Simulation summary

Calculations on an anatase cell of 8 TiO2 units with 4 of its titanium atoms replaced by hafnium (one quasi-random cell, stress-free, space group P21, the ideal anatase cell's axes a ≤ b) with LDA (remark: not checked against measurements; the cell is polar, so this may be a frozen ferroelectric's response; includes local shifts around the defects) yield a P_ion (formal charges) of 1.5 μC cm⁻².
Calculations on TiO2:Nd (rutile, 2 Nd_Ti + 1 V_O in 12 f.u.) (lowest arrangement found, stress-free, space group P1, the ideal rutile cell's axes a ≤ b) with r2SCAN+rVV10 (remark: not checked against measurements; the rutile cell is partly reconstructed; the rutile cell can't hold a distortion that may lower it; an anion lies between two sites, so this means little; the cell is polar, so this may be a frozen ferroelectric's response; undoped rutile TiO2 comes out much too soft; includes local shifts around the defects) yield a P_ion (formal charges) of 23.6 μC cm⁻².
Calculations on rutile TiO2 with 1 Y for Ti and 1 Sb for Ti in 8 formula units (lowest arrangement found, stress-free, space group C2/m, the ideal rutile cell's axes a ≤ b) with r2SCAN+rVV10 (remark: not checked against measurements; functionals disagree on whether it's polar; undoped rutile TiO2 comes out much too soft; includes local shifts around the defects) yield a P_ion (formal charges) of 0.0 μC cm⁻².
Calculations on the 8-formula-unit SrTiO3 perovskite supercell with 2 La substituted for Sr and 2 Sc for Ti (one quasi-random cell, stress-free, space group Cc, pseudocubic axes a ≤ b ≤ c) with r2SCAN+rVV10 (remark: not checked against measurements; the cell is polar, so this may be a frozen ferroelectric's response; omits the quantum motion that keeps real SrTiO3 non-polar; includes local shifts around the defects) yield a P_ion (formal charges) of 16.3 μC cm⁻².
Calculations on perovskite SrTiO3:Hf (1 Hf_Ti per 4 f.u.) ((001) film clamped to the lattice of SrVO3, space group P4, pseudocubic axes a ≤ b) with r2SCAN+rVV10 (remark: not checked against measurements; for one orientation of the dopants; the cell is polar, so this may be a frozen ferroelectric's response; omits the quantum motion that keeps real SrTiO3 non-polar; includes local shifts around the defects) yield a P_ion (formal charges) of 13.6 μC cm⁻².
With r2SCAN+rVV10, we obtain for a rutile-type TiO2–SnO2 superlattice with (100) interfaces (3 and 1 cation planes in turn, stress-free, space group P2, the ideal rutile cell's axes) (remark: not checked against measurements; functionals disagree on whether it's polar; the cell is polar, so this may be a frozen ferroelectric's response; undoped rutile TiO2 comes out much too soft) a P_ion (formal charges) of 7.2 μC cm⁻².
Calculations on the anatase polymorph of TiO2 with 1 In and 1 Ta incorporated substitutionally at Ti sites for every 8 formula units (lowest arrangement found, stress-free, space group P-42m, the ideal anatase cell's axes a ≤ b) with LDA (remark: not checked against measurements; functionals disagree on whether it's polar; its symmetry isn't settled; includes local shifts around the defects) yield a P_ion (formal charges) of 0.0 μC cm⁻².
With PBEsol, we obtain for perovskite SrTiO3:Ca (4 Ca_Sr per 8 f.u.) (one quasi-random cell, (001) film at +2% biaxial strain, space group Pm, pseudocubic axes a ≤ b) (remark: not checked against measurements; the perovskite cell's tilts and polarity may come from its cation order; for one orientation of the dopants; the cell is polar, so this may be a frozen ferroelectric's response; omits the quantum motion that keeps real SrTiO3 non-polar; includes local shifts around the defects) a P_ion (formal charges) of 36.9 μC cm⁻².
Calculations on the 8-formula-unit perovskite SrTiO3 cell containing 2 Ga in place of Ti and 1 vacant O site (lowest arrangement found, stress-free, space group Pm, pseudocubic axes a ≤ b ≤ c) with PBEsol (remark: not checked against measurements; the cell is polar, so this may be a frozen ferroelectric's response; its symmetry isn't settled; omits the quantum motion that keeps real SrTiO3 non-polar; includes local shifts around the defects) yield a P_ion (formal charges) of 3.3 μC cm⁻².
Calculations on SrTiO3 (perovskite) ((111) film at -1% biaxial strain, space group P-1, pseudocubic axes a ≤ b ≤ c) with LDA (remark: not checked against measurements; functionals disagree on whether it's polar; the soft mode is very sensitive to the pseudopotentials; omits the quantum motion that keeps real SrTiO3 non-polar) yield a P_ion (formal charges) of 0.0 μC cm⁻².
With PBEsol, we obtain for zinc-doped anatase TiO2 (8 f.u. cell, 1 Ti → Zn, 1 additional Zn inserted interstitially) (lowest arrangement found, stress-free, space group P1, the ideal anatase cell's axes a ≤ b) (remark: not checked against measurements; the cell is polar, so this may be a frozen ferroelectric's response; includes local shifts around the defects) a P_ion (formal charges) of 9.6 μC cm⁻².
Calculations on KNbO3 (perovskite) ((001) film at +3% biaxial strain, space group Amm2, pseudocubic axes a ≤ b) with r2SCAN+rVV10 (remark: not checked against measurements; the cell is polar, so this may be a frozen ferroelectric's response) yield a P_ion (formal charges) of 35.5 μC cm⁻².
Calculations on TiO2:Be (rutile, 1 Be_Ti + 1 V_O in 8 f.u.) (lowest arrangement found, stress-free, space group P1, the ideal rutile cell's axes a ≤ b) with PBEsol (remark: not checked against measurements; the cell is polar, so this may be a frozen ferroelectric's response; undoped rutile TiO2 comes out much too soft; includes local shifts around the defects) yield a P_ion (formal charges) of 23.1 μC cm⁻².
With PBEsol, we obtain for perovskite SrTiO3:Hf (1 Hf_Ti per 4 f.u.) ((110) film at +2% biaxial strain, space group P1, pseudocubic axes a ≤ b) (remark: not checked against measurements; for one orientation of the dopants; the cell is polar, so this may be a frozen ferroelectric's response; omits the quantum motion that keeps real SrTiO3 non-polar; includes local shifts around the defects) a P_ion (formal charges) of 17.2 μC cm⁻².
Calculations on rutile-phase TiO2 with 1 substitutional Sn on the Ti sublattice per 8-formula-unit supercell ((110) film clamped to the lattice of MoO2, space group Cm, the ideal rutile cell's axes a ≤ b) with LDA (remark: not checked against measurements; the cell is polar, so this may be a frozen ferroelectric's response; undoped rutile TiO2 comes out much too soft; includes local shifts around the defects) yield a P_ion (formal charges) of 6.4 μC cm⁻².
Calculations on anatase TiO2 with 1 In for Ti and 1 interstitial Li in 8 formula units (lowest arrangement found, stress-free, space group Cm, the ideal anatase cell's axes a ≤ b) with PBEsol (remark: not checked against measurements; the cell is polar, so this may be a frozen ferroelectric's response; includes local shifts around the defects) yield a P_ion (formal charges) of 4.8 μC cm⁻².